DFT results

## Hf10MoWCu4 [Cmmm]
DFT (PBEsol) results
theoretical energy band gap: 0.0 eV

## BaIrO3 (barium iridate) [P63mc]
HISS results
remark: doubtful
theoretical energy band gap: 0.3 eV
experiment: BaIrO3 (9R, C2/m): optical gap = 0.15 eV (single crystal, approximate, gap opening below the 180 K magnetic transition)

## Li3NbO4 (lithium orthoniobate) [I4/mmm], (100) surface, d_slab = 6.1 Å
HISS+SOC results
theoretical energy band gap: 4.0 eV

## Hf5S7Se3 [Cm], sheet, 1 layer
HSE06+D3(BJ) results
theoretical energy band gap: 1.7 eV